Calculated properties

According to r2SCAN, the (100) surface of Ga2AlN2P (space group Imm2) (8.5 Å film) has a conduction band minimum below the vacuum level of 3.63 eV.

According to r2SCAN, a neutral phosphorus-on-aluminum antisite (PAl) (site 2 of 3) in In4Al3P7 (space group R3m, No. 160) (relative to the pure elements, supercell of 42 atoms) has a defect formation enthalpy ΔHf of 3.23 eV.

At the HSE06 level, Mg2NiSi (space group P63/mmc) shows a computed electronic band gap of 0.00 eV.

At the rMS-RPBEl level, ZnAl5S8 (space group F-43m, No. 216) (remark: doubtful) shows a DOS within ~0.4 eV of EF of 0.158 states/eV per atom.

At the BEEF-vdW level, the (11-20) face of Co5Cu2 (space group R-3m, No. 166) (thickness t = 6.2 Å) (remark: doubtful: it includes the strain energy of another functional's geometry) shows a surface energy σ of 2.18 J/m2.

At the r2SCAN level, a neutral yttrium monovacancy (VY) in YCo3Cu2 (space group P6/mmm, No. 191) (relative to the pure elements, supercell of 36 atoms) shows a defect formation enthalpy ΔHf of 3.93 eV.

At the r2SCAN level, the (100) face of GaAl2As3 (space group Pmn21, No. 31) (thickness t = 12.1 Å) shows a conduction band minimum below the vacuum level of 4.12 eV.

According to LDA, V2Al2B (space group Amm2, No. 38) (remark: doubtful: it includes the strain energy of another functional's geometry) has an E_form of -0.08 eV/atom.

According to r2SCAN, a neutral niobium-on-tantalum antisite (Nb_Ta) (site 1 of 2) in Ta2NbV3N6 (space group P-6, No. 174) (supercell size: 36 atoms) has a DOS within ~0.4 eV of EF of 0.246 states/eV per atom.

According to HSE06, the (10-11) face of ScCo6Ge4Si2 (space group P6/mmm, No. 191) (thickness t = 3.7 Å) has a WF of 4.64 eV.

According to HSE06, a tin substitutional on bismuth (SnBi) in wurtzite indium bismuthide (1 in every 18 substituted) has a ΔE_sub of 0.45 eV.

At the PBEsol level, the (11-20) face of TiTaCN (space group R3m, No. 160) (thickness t = 6.1 Å) shows a DOS within ~0.2 eV of EF of 0.428 states/eV per atom.

At the LDA level, a neutral O interstitial in Ca2MnSnSe4 (space group P2/m) (32-atom cell, from the pure elements) (remark: doubtful: it includes the strain energy of another functional's geometry) shows a defect formation enthalpy ΔHf of -1.34 eV.

According to PBEsol, a neutral rhodium monovacancy (VRh) in ZrRhZnIn (space group F-43m, No. 216) (supercell size: 32 atoms) has a DOS within ~0.4 eV of EF of 0.415 states/eV per atom.

According to HSE06, a neutral Nb vacancy in HfNbMo2N4 (space group P3m1) (32-atom cell) has a DOS within ~0.4 eV of EF of 0.361 states/eV per atom.

At the HSE06 level, a gadolinium substitutional on vanadium (Gd_V) in tetragonal ZnV2O4 (1 in every 8 substituted) (remark: not the ground state) shows a total spin magnetic moment of the cell of 21 Bohr magnetons and a maximum local spin moment of 6.909 Bohr magnetons.

At the r2SCAN+SOC level, W2MoSiC4 (space group P3m1, No. 156) shows a DOS within ~0.4 eV of EF of 0.479 states/eV per atom.

At the TPSSh level, Sb4SiSe8 (space group F-43m, No. 216) shows a 50th-percentile optical transition energy of 3.714 eV.

According to HSE06, bis(hydrazine)manganese(II) chloride (MnN4H8Cl2) (space group C2/m, No. 12) has a cell length a of 9.117 Å, a lattice parameter b of 8.284 Å and a lattice parameter c of 4.307 Å.

At the r2SCAN level, a neutral titanium-on-tantalum antisite (TiTa) in Sr2TiTaO6 (space group Fm-3m, No. 225) (supercell size: 40 atoms) shows a DOS within ~0.4 eV of EF of 0.198 states/eV per atom.

At the HSE06 level, the (001) surface of FePt2 (space group I4/mmm) (11.3 Å film) (remark: doubtful) shows a WF of 5.15 eV.

At the r2SCAN+rVV10 level, SrVSi2O7 (space group Cmcm) shows a maximum local spin moment of 0.781 Bohr magnetons.

According to r2SCAN+rVV10, a neutral magnesium self-interstitial (Mg_i) in Mg4Co (space group I4/m, No. 87) (in the cobalt-rich limit, using a cell of 60 atoms) (remark: doubtful: it includes the strain energy of another functional's geometry) has a defect formation enthalpy ΔHf of 0.13 eV.

At the r2SCAN level, BaSrCd2Cr4O16 (space group P-4m2, No. 115) (remark: doubtful: two programs disagree under PBEsol) shows a me* of 4.41 mₑ.

According to HSE06, a neutral silver monovacancy (VAg) (site 2 of 2) in Ag2HgGeTe4 (space group I-4, No. 82) (supercell size: 32 atoms) has a computed widest gap in the density of states around EF of 0.730 eV and a computed energy gap between occupied and unoccupied states of 0.000 eV.

At the HSE06 level, the (11-20) face of InAl3PAs3 (space group R3m, No. 160) (thickness t = 6.1 Å) shows an average nearest-neighbor distance of 2.423 Å, a film thickness measured between the outermost atomic centers of 4.608 Å and a shortest interatomic distance d_min of 2.318 Å.

According to HISS, the (100) face of Ga2AlNP2 (space group I-4m2, No. 119) (thickness t = 5.5 Å) has a computed electronic band gap of 1.39 eV.

At the r2SCAN level, Cr4Ga (space group I4/m) shows a cell length a of 6.390 Å and a lattice parameter c of 2.888 Å.

At the WC level, the (11-20) face of KNaCd2Sb2 (space group P-3m1, No. 164) (thickness t = 9.6 Å) (remark: doubtful: it includes the strain energy of another functional's geometry) shows a surface energy σ of 0.31 J/m2.

At the r2SCAN level, a silicon substitutional on phosphorus (Si_P) in epsilon-vanadyl phosphate (space group Cc, No. 9) (1 in every 4 substituted) shows a computed widest gap in the density of states around EF of 1.986 eV and a computed energy gap between occupied and unoccupied states of 0.000 eV.

At the r2SCAN level, Ni3PtPd3Al (space group C2/c) shows an average volume per atom of 13.2 A^3/atom.

At the PBEsol level, a neutral gallium monovacancy (VGa) (next to 8 Ga, 2 Hf and 2 Sc) in ScHfGa6 (space group P4/mmm, No. 123) (relative to the pure elements, supercell of 32 atoms) shows a defect formation enthalpy ΔHf of 0.70 eV.